First-principles data

At the DFT (PBEsol) level, LiIn (#166) (remark: doubtful: it includes the strain energy of another functional's geometry) shows an energy relative to the Fd-3m structure of 105.9 meV/atom. According to DFT (PBE), CdAl (#221) (remark: doubtful: it includes the strain energy of another functional's geometry) has an energy relative to the Fd-3m structure of 30.66 meV/atom. According to r2SCAN+D3(BJ), 2H-SnS$_2$ (#164) (remark: doubtful: it includes the strain energy of another functional's geometry) has an energy relative to the Fd-3m structure of 0.12 meV/atom. According to non-SCC DFTB (tight binding), β-Si$_3$N$_4$ (#176) has an energy relative to the Fd-3m structure of -727.2 meV/atom.